DFT results

At the TM level, Ca at the Mg position in MgRhSb (magnesium rhodium antimonide) (F-43m) (substitution level 1/8) shows a substitution energy of -0.1 eV.